Calculated properties

1. Ga₃NiSc₃Si₂ (P6̄2m): r2SCAN-L D(E) averaged from about 0.2 eV below to about 0.2 eV above E_F 0.480 states/eV per atom
2. Sr₂GeSe₄ (P2₁/m): PBEsol lowest ω_opt(Γ) (< 0 if imaginary) -43.88 cm-1
3. Li3TaSSe3 (R3m): SG4 (remark: doubtful: it includes the strain energy of another functional's geometry) E_f -1.0 eV/atom
4. Al₅C₃N (P6₃mc), under biaxial strain of +2% in the (0001) plane: r2SCAN length of lattice vector a 3.355 angstrom, unit cell dimension c 21.55 angstrom, calculated density 2.924 g/cm³, nearest-neighbor distance averaged over all atoms 1.936 angstrom, minimum first-shell coordination distance d_min of Al 1.840 angstrom, maximum first-shell bond length around aluminum 2.112 angstrom [measured: unstrained Al5C3N (P63mc): density = 3.039 g/cm³ (X-ray density, X-ray diffraction); unstrained Al5C3N (hexagonal, P63mc): a = 3.287, c = 21.59 Å]
5. Lu₂SrS₂H₄ (I4/mmm), +0.5% axial strain in the [100] direction: r2SCAN lowest ω_opt(Γ) (< 0 if imaginary) 70.52 cm-1
6. Li₂CaS₂ (P3̄m1): rev-vdW-DF2 electron effective mass 0.71 mₑ
7. Ga₅In₂P₇ (R3m): PET-OMAD-S (machine-learned potential) V/N 22 Å³ per atom
8. HfSiO4 (I41/amd), -3% uniaxial strain along [110], other dimensions held: RS-DDH+SOC calculated smallest valence-to-conduction band gap at the same k-point 8.809 eV
9. Hg₂MgS₃ (Cc), +3.6% axial strain in the [010] direction: r2SCAN+rVV10 V/N 25 Å³ per atom
10. PbCaC₄N₄S₄ (C2): r2SCAN electron effective mass 0.91 mₑ
11. Ag2AsGaO4 (P-3m1), on the lattice of Ag2InGaO4: MS-B86bl calculated band gap 0.4 eV
12. SnSi₉ (R3m): PET-MAD-S 1.6 (machine-learned potential) V/N 21 Å³ per atom
13. AlIn₂Sc₂N₅ (R3̄m): LDA orientationally averaged effective hole mass (harmonic average) 0.645 mₑ
14. K₂NaI₃ (P3̄m1): vdW-DF2 calculated band gap 3.4 eV
15. Hf2GeTiO8 (Cmm2), on the lattice of Hf2ZrTiO8: r2SCAN calculated band gap 2.5 eV
16. Rh₂MnSb (Fm3̄m), in the unit cell of MnCo₂Sb: r2SCAN lowest ω_opt(Γ) (< 0 if imaginary) 177.1 cm-1
17. AuPd₂ (I4/mmm): r2SCAN+SOC D(E) averaged from about 0.2 eV below to about 0.2 eV above E_F 1.227 states/eV per atom
18. GaB₄N₃P₂ (Imm2): optB88-vdW E_f -0.3 eV/atom
19. Cs₂SeCl₄Br₂ (I4/mmm), +3% biaxial strain parallel to (001), zero out-of-plane strain: PBEsol static k value 8
20. NbHfCSi (Pmn2₁): PBEsol (remark: without LO-TO splitting) top zone-centre optical mode 665 cm-1
21. AuPt₂Y₂Ca (I4mm): HSE06 V/N 22 Å³ per atom
22. AlCuNi (Imm2): PBEsol E_f -0.4 eV/atom
23. CrF₄ (chromium tetrafluoride) (P2₁/c): HSE06 calculated band gap 2.7 eV
24. LuScInF7 (Amm2): BEEF-vdW calculated band gap 4.0 eV
25. AuCuTlRbI₄ (C2), +1% axial strain in the [100] direction: HSE12s V/N 42 Å³ per atom
26. Au₂Te₂Se (C2/m): HSE06 D(E) averaged from about 0.2 eV below to about 0.2 eV above E_F 0.408 states/eV per atom, polycrystalline shear modulus in the Voigt-Reuss-Hill approximation 25.20 GPa, Young's modulus (Voigt–Reuss–Hill average) 68.87 GPa, Poisson's ratio (Voigt–Reuss–Hill average) 0.367, polycrystalline P-wave velocity 3.409 km/s, polycrystalline transverse sound velocity 1.564 km/s
27. AlMg₃Ba₂ (R3̄m): PBEsol elastic stiffness c33 49.44 GPa, elastic stiffness c44 16.01 GPa, Poisson's ratio (Voigt–Reuss–Hill average) 0.252, polycrystalline P-wave velocity 3.796 km/s, polycrystalline transverse sound velocity 2.186 km/s, elastic Debye temperature θ_D 232.1 K
28. Ru₂SiGe₃ (P3m1), in the unit cell of Sn₂SiGe₃: PBEsol (remark: doubtful: a control may not isolate what it is meant to, or may not be quite as described) D(E) averaged from about 0.2 eV below to about 0.2 eV above E_F 0.720 states/eV per atom, intraband plasma frequency ω_p (isotropic average) 3.050 eV, ω_p (basal plane) 3.727 eV, c-axis Drude plasma frequency 0.372 eV, ⟨ρλ⟩ (orientational average) 19.41 10⁻¹⁶ Ω m², ρλ perpendicular to the c-axis 13.07 10⁻¹⁶ Ω m²
29. Al₄NiSc₃ (Im3̄m): r2SCAN (remark: doubtful: it includes the strain energy of another functional's geometry) mixing enthalpy with respect to Pm3̄m ScAl and Pm3̄m NiAl 198.4 meV/atom
30. MoN (molybdenum mononitride) (P6₃/mmc): MS2 D(E) averaged from about 0.2 eV below to about 0.2 eV above E_F 0.353 states/eV per atom
31. ZnCd₂MgSe₄ (R3m): SevenNet-0 (machine-learned potential) polycrystalline shear modulus in the Voigt-Reuss-Hill approximation 16.31 GPa, Young's modulus (Voigt–Reuss–Hill average) 43.91 GPa, elastic stiffness c11 73.43 GPa, elastic stiffness c12 36.05 GPa, elastic stiffness c13 32.15 GPa, elastic stiffness c33 79.59 GPa
32. Sn2WMoTe8 (P3m1): LDA (remark: doubtful: it includes the strain energy of another functional's geometry) E_f 0.0 eV/atom